Calculated properties

Within r2SCAN molecular dynamics, the recoil ejection of Ti from the surface of bare rutile-type TiO2(110) (one trajectory with 27.24 eV imparted along the outward normal to Ti lying 1.44 Å below the uppermost atom and held to the surface by 5 Ti-O bonds, 1.15 nm² surface cell at 0 K) is found to have a site-projected magnetic moment of the Ti (atomic spheres) at 5.21 fs of 0.00 Bohr magnetons, a site-projected magnetic moment of the Ti (atomic spheres) at 10.64 fs of 0.00 Bohr magnetons, a site-projected magnetic moment of the Ti (atomic spheres) at 15.49 fs of 0.00 Bohr magnetons, a site-projected magnetic moment of the Ti (atomic spheres) at 22.06 fs of 1.24 Bohr magnetons, a site-projected magnetic moment of the Ti (atomic spheres) at 28.35 fs of 1.84 Bohr magnetons and a site-projected magnetic moment of the Ti (atomic spheres) at 36.95 fs of 1.91 Bohr magnetons.